Computed values

formula	case	theory	remark	molecular adsorption energy (negative if bound) [eV]
Mo(110), with half a layer of O in threefold hollows (2×1)	tetrakis(dimethylamido)hafnium adsorbed on a full inhibitor layer of (dimethylamino)trimethylsilane (bound by SiMe3(NMe2) → SiC3H9* + C2H6N*; 1.1 per nm²), less one molecule per cell,, 1.82 nm² cell	rev-vdW-DF2//r²SCAN+rVV10	not checked against measurements	-2.66
non-crystalline Si3N4 with 4.3 surface NH2 and 4.3 surface NH per square nanometer	bis(cyclopentadienyl)dihydridomolybdenum adsorbed on a full inhibitor layer of acetic acid (bound by AcOH + NH2* → C2H3O2* + NH3; 4.3 per nm²), 1.16 nm² cell	HSE06-D3(BJ)//r²SCAN+rVV10	not checked against measurements; one patch of a glass that a learned potential made; the slab has a lower form	-0.91
clean cobalt (0001) surface	MoCl5 adsorbed on a full inhibitor layer of butylphosphonic acid (bound by BuPO3H2 → PC4H10O3* + ½ H2; 5.4 per nm²), less one molecule per cell,, 1.47 nm² cell	optB88-vdW//r²SCAN+rVV10	not checked against measurements; it binds more strongly between the inhibitors; the adsorbed precursor is ionized, so this holds only at about one per cell	-1.46
clean tungsten (110) surface	tetrakis(dimethylamido)hafnium adsorbed on a full inhibitor layer of dichlorodimethylsilane (bound by SiMe2Cl2 → SiC2H6* + 2 Cl*; 2.0 per nm²), 1.48 nm² cell	optB88-vdW//r²SCAN+rVV10	not checked against measurements; the inhibitors move aside, over an unknown barrier	-0.92
amorphous MoO3 with 4.1 OH/nm² (model of the native oxide on Mo)	MoCl5 adsorbed on a full inhibitor layer of bis(dimethylamino)dimethylsilane (bound by SiMe2(NMe2)2 + H* → SiC4H12N* + C2H7N; 2.0 per nm²), less one molecule per cell,, 1.46 nm² cell	HSE06-D3(BJ)//r²SCAN+rVV10	not checked against measurements; it binds more strongly between the inhibitors; one patch of a glass that a learned potential made	-1.44
aminated monoclinic HfO2(001), with 3.8 bridging NH2 and 3.8 bridging OH per nm²	HfCl4 adsorbed on a full inhibitor layer of aniline (bound by aniline + NH2* → C6H6N* + NH3; 3.8 per nm²), 1.06 nm² cell	ωB97M-V//r²SCAN+rVV10	not checked against measurements; the slab has a lower form	-1.24
bare TiC(100) surface	tricarbonyl(2,3-dimethylbutadiene)ruthenium adsorbed, 1.21 nm² cell	r²SCAN+rVV10	not checked against measurements	-2.12
a-SiO2 in the dried state (surface concentration of free OH: 1.4/nm²) with Si sites that are strained and exposed	HfCl4 adsorbed on a full inhibitor layer of (dimethylamino)trimethylsilane (bound by SiMe3(NMe2) → SiC3H9* + C2H6N*; 0.7 per nm²), 1.45 nm² cell	optB88-vdW//r²SCAN+rVV10	not checked against measurements; one patch of a glass that a learned potential made; the slab has a lower form	-1.04
hydroxylated m-ZrO2(-111) with 4.5 × 10¹⁴ bridging OH/cm²	bis(acetylacetonato)dicarbonylruthenium adsorbed, 1.33 nm² cell	rev-vdW-DF2//r²SCAN+rVV10	not checked against measurements; crowded by its periodic images; includes a rearrangement of the surface; the adsorbed molecule has a nearly broken bond	-1.64
TiN(111), with a full layer of O in the places of the next N, and H on one O in three, carrying the product of O-H* + Ru(acac)2(CO)2 → O-Ru(acac)(CO)2* + Hacac	H2 adsorbed, 1.62 nm² cell	r²SCAN+rVV10	not checked against measurements; the precursor's own reaction is doubtful	-0.06
Si(100) (2×1) reconstructed surface with every dimer atom capped by one Cl	Si3H8 adsorbed, 1.18 nm² cell	rev-vdW-DF2//r²SCAN+rVV10	not checked against measurements	-0.32
Ge(100) (2×1) reconstructed surface with every dimer atom capped by one H	B2H6 adsorbed, 1.28 nm² cell	optB88-vdW//r²SCAN+rVV10	not checked against measurements	-0.27
clean ruthenium (0001) surface	tris(acetylacetonato)rhodium adsorbed on a full inhibitor layer of (dimethylamino)trimethylsilane (bound by SiMe3(NMe2) → SiC5H14N* + ½ H2; 1.9 per nm²), less one molecule per cell,, 1.57 nm² cell	optB88-vdW//r²SCAN+rVV10	not checked against measurements	-1.63
hydroxylated wurtzite ZnO(0001), with 5.6 bridging OH per nm²	MoO2Cl2 adsorbed on a full inhibitor layer of (dimethylamino)trimethylsilane (bound by SiMe3(NMe2) + H* → SiC3H9* + C2H7N; 2.8 per nm²), 1.44 nm² cell	HSE06-D3(BJ)//r²SCAN+rVV10	not checked against measurements; the polar slab has an unscreened field	-0.37
amorphous Al2O3 with 7.2 OH per 100 Å² of surface	Mo(CO)6 adsorbed on a full inhibitor layer of trimethoxy(phenyl)silane (bound by SiPh(OMe)3 + H* → SiC8H11O2* + CH4O; 1.8 per nm²), 1.11 nm² cell	r²SCAN+rVV10	not checked against measurements; one patch of a glass that a learned potential made; the slab has a lower form	-0.61
H-covered Si0.5Ge0.5(100)-(2×1) in which both atoms of every dimer carry one H each	bis(cyclopentadienyl)ruthenium adsorbed, 1.22 nm² cell	ωB97M-V//r²SCAN+rVV10	not checked against measurements; one random arrangement of the alloy	-0.68
clean copper (111) surface	(2,4-dimethylpentadienyl)(ethylcyclopentadienyl)ruthenium adsorbed on a full inhibitor layer of acetic acid (bound by AcOH → C2H3O2* + ½ H2; 6.7 per nm²), less one molecule per cell,, 1.48 nm² cell	rev-vdW-DF2//r²SCAN+rVV10	not checked against measurements	-0.60
Cu2O(100) with 5.6 bridging OH/nm² (model of native copper oxide)	MoCl5 adsorbed on a full inhibitor layer of acetylacetone (enol) (bound by Hacac + OH* → C5H7O2* + H2O; 2.8 per nm²), 1.43 nm² cell	r²SCAN+rVV10	not checked against measurements; the adsorbed precursor is ionized, so this holds only at about one per cell	-1.83
bare tetragonal W2N(001), β-Mo2N-type	MoO2Cl2 adsorbed on a full inhibitor layer of (dimethylamino)trimethylsilane (bound by SiMe3(NMe2) → SiC5H14N* + ½ H2; 2.0 per nm²), 1.46 nm² cell	optB88-vdW//r²SCAN+rVV10	not checked against measurements; its electronic state is in doubt; the slab has a lower form	-5.48
bare (001) face of TiSi2 in the C54 structure (Strukturbericht notation)	H2 adsorbed on a full inhibitor layer of pyridine (bound by pyridine → C5H4N* + H*; 3.8 per nm²), 1.57 nm² cell	optB88-vdW//r²SCAN+rVV10	r2SCAN+rVV10 missed its lab check on layers' densities and losses; the slab has a lower form	-0.10
disordered RuO2 layer on Ru(0001), with 3.8 OH per nm² (a model of ruthenium's native oxide)	isopropoxodimethylaluminium adsorbed, 1.57 nm² cell	rev-vdW-DF2//r²SCAN+rVV10	not checked against measurements; a lower, reacted state exists; its electronic state is in doubt; one patch of a glass that a learned potential made; the adsorbed molecule has a nearly broken bond; the reference surface relaxed to a lower form	-2.70
a-Si2N2O with NH2, OH and NH surface densities of 1.7, 3.4 and 3.4 nm⁻²	bis(cyclopentadienyl)ruthenium adsorbed, 1.18 nm² cell	optB88-vdW//r²SCAN+rVV10	not checked against measurements; one patch of a glass that a learned potential made; the slab has a lower form	-0.90